Simulation summary

At the PET-OMat-S (machine-learned potential) level, GaBi2SbTe6 (space group Cm, #8) (remark: doubtful: it includes the strain energy of another functional's geometry) shows a relative energy vs. the Pm ordering with 30% heteroatomic pairs of -1.034 meV per atom.